Within mBEEF, cubic sodium lithium sulfide NaLiS in F4̄3m, No. 216 is found to have an energy of formation of -1.3 eV per atom.